First-principles data

compound	symmetry	system	theory	remark	theoretical band gap [eV]	experiment
TiZn	P4/mmm, no. 123	-	DFT (r2SCAN)	-	0.00	-
BiTe₂	C2/m, no. 12	-	HISS	-	0.89	-
Fr₂MgF₄	I4/mmm, no. 139	(100)-oriented surface, d_slab = 8.4 Å	HISS	-	7.09	-
AuCuIn	-	(001) film, about 14 Å thick (on the ordered crystal's own axes), with Pd for the outermost In	hybrid DFT (HSE06)	-	0.00	-
TiHf₂NbO₈	Cmmm, no. 65	(010)-oriented surface, d_slab = 10.2 Å	optB88-vdW	-	0.00	-
CsZnInP2	C2/m	(010) surface, 8.3 Å film	HISS	-	1.52	-
Mg₂PdAu₆	C2/m, no. 12	(010)-oriented surface, d_slab = 5.9 Å	hybrid DFT (HSE06)	-	0.00	-
Au₂Pd₃Sn₂	C2/m, no. 12	(001)-oriented surface, d_slab = 13.1 Å	OFR2	-	0.00	-
half-Heusler ZrNiGe	-	(110)-oriented surface, d_slab = 8.2 Å	rVV10	-	0.00	-
Ti₃TaIn₂	P4/mmm, no. 123	(110)-oriented surface, d_slab = 7.0 Å	DFT (r2SCAN)	-	0.00	-
Cd₄SSe₂Te	I4̄2m, no. 121	(100)-oriented surface, d_slab = 12.2 Å	hybrid DFT (HSE06)	doubtful: the cell's symmetry or starting geometry may have kept it from a lower structure	1.08	-
CoPt₂Ge₄	C2/m, no. 12	-	HSE12	-	0.00	-
Rb2MgCl2Br2	I4/mmm	(100) surface, 7.5 Å film	hybrid DFT (HSE06)	-	4.70	-
chalcopyrite CuAlSe2	I-42d	-	CAM-B3LYP	-	5.01	band gap 2.7 eV
La2Bi2O4TeSe	Pm	-	Hartree-Fock	-	7.91	-
Sc3NiCu2	Cmmm	(010) surface, 6.7 Å film	r2SCAN+rVV10	-	0.00	-